Computed values

Formula & Space group & Case & Theory & Result \\
\hline
CuTiTeO6 & C2, #5 & - & r2SCAN & incompressibility 118 GPa \\
ordered Ge0.125Si0.875C & R3m, #160 & neutral Va_Si defect & r2SCAN & change in net magnetic moment per vacancy 0.93 μ_B \\